Within r²SCAN, rhombohedral barium calcium technetium oxide BaCaTc2O6 (space group R3, #146) is found to have a largest site-resolved magnetic moment of 1.49 Bohr magnetons, a saturation magnetisation μ_0M_s of 0.00 T and an energy by which FM order is favored over the best competing order of -334 meV per magnetic atom.